First-principles data

Q: What does vdW-DF2 give for ethanoic acid adsorbed on the clean (110) face of IrO<sub>2</sub> (non-dissociative adsorption, θ = 0.83 nm⁻²) (remark: the thin slab distorts; at best metastable, as a reacted form is lower in r2SCAN+rVV10)?
A: The shortest bond from adsorbate O to surface Ir is 2.13 Å.

Q: What does rev-vdW-DF2 give for HCOO adsorbed on Ir(211) precovered with 1.6 hfac per nm² (1.82 nm² cell, hfac: hexafluoroacetylacetonate)?
A: The shortest bond from adsorbate O to surface Ir is 2.05 Å, the O-C bond length within the adsorbate is 1.27 Å and the C-H bond length within the adsorbate is 1.10 Å.